Calculated properties

r2SCAN + SOC + Boltzmann transport with a constant relaxation time run on Nb3Al2C [P4132, no. 213], DFT-r2SCAN optimised crystal structure (remark: the same calculation in r2SCAN missed its lab check on Hall coefficients for a constant mean free path) finished: ordinary Hall coefficient for ω_cτ ≪ 1 at 295 K (R_H < 0 for electrons) = -7.94 ×10⁻¹⁰ m³/C
B2GP-PLYP-D3(BJ)//ωB97X-D3(BJ) run on dissociative ionization of gas-phase GaFBr2 by electron impact to give GaFBr⁺ + Br + 2e⁻ (remark: not checked against measurements) finished: thermochemical threshold at 0 K = 11.91 eV
r2SCAN+rVV10 run on (Zn, Si)-codoped w-Al0.67Sc0.33N with Zn on 2.08% and Si on 2.08% of cation sites, fully relaxed, single Al30Sc16SiZnN48 SQS (remark: the same calculation in HSE06 missed its lab check) finished: calculated band gap E_g (counting any defect levels) = 3.5 eV
DD-RSH-CAM run on β-silicon nitride, phosphorus in an interstitial position (remark: a lower state may be missing; the carriers may be the host's own; a charge may not be stable; this method missed its lab check) finished: trap level E_t − E_v (3+/2+) = 0.43 eV, trap depth E_c − E_t (3+/2+) = 6.45 eV
rev-vdW-DF2 run on pseudomorphic Ti on Ir(100) (remark: the same calculation in r2SCAN+rVV10 missed its lab check on wetting) finished: formation energy per atom of monolayer 1 relative to the unstrained bulk metal (negative = wetting) = -1.07 eV, film growth energy per atom for monolayer 2, referenced to the relaxed bulk metal = -0.06 eV, film growth energy per atom for monolayer 3, referenced to the relaxed bulk metal = 0.00 eV, γ(1 ML/substrate) − γ(bare substrate), with μ_metal = E_bulk = -2.30 J/m^2, mean adatom binding energy in the first ML, gas-phase atom reference (positive = bound) = 6.45 eV, energy per atom to bury the first monolayer beneath the top substrate layer = -0.92 eV
rev-vdW-DF2 run on reaction Zn(iPr-amd)* → Zn* + iPr-amd* on Co(0001), iPr-amd: N,N'-diisopropylacetamidinate finished: d_TS(Zn-N), breaking bond = 2.48 Å, absolute value of the transition-state imaginary frequency, frozen slab = 37 1/cm, net QTAIM charge on the adsorbate in the transition state = -0.43 e, ΔZPE‡ (forward) = -0.03 eV
ωB97M-V//PBE0-D3(BJ) run on the gas-phase reaction Ta(NtBu)(NEtMe)3 + NH3 → Ta(NtBu)(NH2)(NEtMe)2 + HNEtMe (remark: not checked against measurements; the barrier from the reactants' complex may be much higher) finished: enthalpy of activation at 298 K (one step, relative to separated reactants) = 27.6 kJ mol⁻¹, single-step Gibbs energy of the transition state relative to separated reactants at 298 K and 1 bar = 78 kJ mol⁻¹, single-step Gibbs energy of the transition state relative to separated reactants at 500 K and 1 bar = 112 kJ mol⁻¹, single-step Gibbs energy of the transition state relative to separated reactants at 700 K and 1 bar = 146 kJ mol⁻¹
DFT-r2SCAN run on low-density amorphous structure of InGaZnO4 at 4.75 grams per cubic centimetre, Zn atom (bonded to 4 O; 3.06 Å from the defect) at an O vacancy holding one H (charge -1; as H on metal; the missing O was bonded to 1 In, 1 Ga and 1 Zn; nearest metals In at 2.0 Å, Zn at 2.0 Å, Ga at 2.0 Å, Ga at 3.0 Å and Zn at 3.7 Å) (remark: such values missed their lab check; a learned potential made the glass; it may ionize in a larger cell; metals trap two of the electrons, and in HSE06 such forms are almost never as stable as charge +1) finished: C_Q (e²qQ/h) of ⁶⁷Zn = 28.7 MHz, EFG asymmetry parameter η = 0.39
LAK on r2SCAN geometries run on amorphous phase of In-Ga-Zn-O with 2:2:1 cation stoichiometry, O atom (bonded to 1 In, 1 Ga and 1 Zn; 2.84 Å from the defect) at interstitial H (charge +1; as a hydroxyl; nearest metals Ga at 2.5 Å, In at 2.7 Å, Ga at 2.8 Å, Zn at 2.8 Å and In at 2.9 Å) (remark: such values missed their lab check; a learned potential made the glass) finished: ¹⁷O quadrupole coupling constant (C_Q) = 5.63 MHz
B3LYP-D4/C-PCM with no outer waters run on aqueous [MnF2(H2O)4], octahedral, sextet finished: O–H bond length for the most positively charged H = 0.971 Å, zero-point energy (ZPE) = 254.6 kJ mol⁻¹, co-ordination number of the manganese centre = 6
optB88-vdW//rev-vdW-DF2 run on surface decomposition of AlHF* to AlF* + H* on the Al termination of Al3Ta(110) (remark: the same calculation in rev-vdW-DF2 missed its lab check; the saddle has no imaginary mode on a rigid slab; the top lies below the separated reactants or products) finished: forward activation barrier from the adsorbed reactant = 0.61 eV
rev-vdW-DF2 run on hydroxylated (-111) surface of monoclinic ZrO2 with 4.5 bridging OH groups per nm², band of the symmetric Mo-O stretch of O bonded to Mo and Zr (mixed with the skeletal bend at Zr bonded to seven O; one mode per cell) at the reacting site after the step O-H* + MoO2Cl2 → O-MoO2Cl* + HCl, 1.3 nm² surface cell (remark: not checked against measurements; the product may have lower forms) finished: surface-normal component of the infrared intensity per cell = 48 km/mol
PBE0-D3(BJ)//ωB97X-D3(BJ) run on gas-phase ion-pair formation e⁻ + AlCpCl → AlCl⁺ + Cp⁻ + e⁻ (remark: not checked against measurements) finished: thermochemical threshold at 0 K = 9.15 eV
DFT (LDA) run on P42/nmc HfO2 containing 1.56% uncompensated V_O per O site, in-plane lattice fixed to that of the (111)-oriented polar phase under 0% biaxial strain, own lowest-energy orientation, Hf32O63 supercell (remark: not checked against measurements) finished: calculated band gap E_g (counting any defect levels) = 1.5 eV
DFT-HSE06 run on (Mg, Si)-codoped w-AlN with Mg on 25% and Si on 25% of cation sites, fully relaxed, single Al24Mg12Si12N48 SQS finished: piezoelectrically stiffened longitudinal sound velocity along the c axis = 10.62 km s⁻¹
ωB97M-V//ωB97X-D3(BJ) run on H⁻ + SiF2Cl⁺ ion-pair channel of gas-phase SiHF2Cl under electron impact (remark: not checked against measurements) finished: thermochemical threshold at 0 K = 11.84 eV
r2SCAN on r2SCAN+rVV10 geometries run on amorphous SiO2 with 4.1 OH per nm², adsorbed product of the step O-H* + O-GaEt2* → (O)2GaEt* + C2H6 (earlier: GaEt3 binds at O-H and loses Et as C2H6), coverage 0.69 per nm² (remark: one small patch, and a learned potential made the glass; the surface is metastable, as it has a lower form; the product may have lower forms) finished: change in the vacuum energy level from the adsorbate-free to the adsorbate-covered surface = -0.28 eV
optB88-vdW//rev-vdW-DF2 run on CHCCHC* → CCHC* + CH* on Ni(111) (remark: not checked against measurements) finished: reaction energy relative to isolated adsorbed species, without coadsorbate interactions = 0.39 eV
PBEsol at r2SCAN's lattice run on CuAu-I ordered In0.5Ga0.5As [P-4m2, no. 115], silicon-hydrogen pair (Si_Ga–H_i), In and Ga in alternate (001) planes (the real alloy is mostly random), charge 0, Cs symmetry, local vibrational mode: the 3rd highest of 5, a bend or wag of H across its bond to Si finished: harmonic vibrational frequency (64-site supercell, single k-point) = 749 1/cm
DFT-r2SCAN run on amorphous phase of In-Ga-Zn-O with 5:1:6 cation stoichiometry, In atom (with a share of the trapped electrons; neighbours O at 2.10, 2.12 and 2.15 Å; nearest metal Zn at 2.91 Å; 3.0 Å from the defect) at interstitial H (charge -1; as a hydroxyl; nearest metals In at 2.5 Å, In at 2.6 Å, Zn at 2.6 Å, Zn at 2.7 Å and In at 2.9 Å) (remark: such values missed their lab check, which had only other elements; a learned potential made the glass; it may ionize in a larger cell; metals trap two of the electrons, and in HSE06 such forms are almost never as stable as charge +1; includes a lasting rearrangement of the glass) finished: QCC C_Q for In-115 = 307 MHz, EFG asymmetry parameter η = 0.28
r2SCAN+rVV10 run on a-Al2O3 functionalized with OH at 7.2 groups/nm², surface Al atom (bonded to 5 O, and to F of the adsorbate; 1.8 Å below the adsorbate-free surface's top heavy atom) beside intact adsorbed SF4, 0.90 nm⁻² coverage (remark: one small patch, and a learned potential made the glass; the surface is metastable, as it has a lower form; partly dissociated, with a bond stretched by over 18%; at best metastable, as a reacted form is lower) finished: Al-O bond length (min) = 1.83 Å, maximum bond distance r_max(Al–O) = 2.23 Å, substrate–adsorbate bond distance d(Al–F) = 1.83 Å
r2SCAN+rVV10 run on polar orthorhombic (Pca21) ZrO2 with Lu on 3.12% of the cation sites and Nb on 3.12% of the cation sites, stress-free, one quasi-random Zr30LuNbO64 cell finished: cell volume normalised by the number of cation sites = 33.90 Å^3, mean displacement of the anions along the polar axis from the cubic fluorite positions = 0.287 Å
scalar-relativistic Hartree-Fock run on isolated Ge⁰–Y⁰ atom pair, different orbitals for different spins, lowest state found (remark: unlike r2SCAN's) finished: net number of unpaired electrons at 0.3 Å = 3, net number of unpaired electrons at 0.35 Å = 3, net number of unpaired electrons at 0.4 Å = 3, net number of unpaired electrons at 0.8 Å = 3
r2SCAN+rVV10//rev-vdW-DF2 run on SiBr2CH3* → SiBrCH3* + Br* on C49 TiSi2(021) (Si-terminated, a < c < b setting) (remark: not checked against measurements) finished: reaction energy relative to isolated adsorbed species, without coadsorbate interactions = -0.72 eV